At the r2SCAN+rVV10 level, the etch step (*Ge)(*GeH)2Ge• + COF2(g) → (*Ge)(*GeH)2GeF + COF(g) (the dangling bond taking F from COF2) on Ge(110), with one H on each top Ge atom (1.36 nm² cell) shows a Ge-F distance at the transition state (a bond that the reaction forms) of 2.15 Å, a scissile F–C bond length in the transition structure of 1.57 Å and a TS imaginary frequency (lower bound) of 594 cm-1.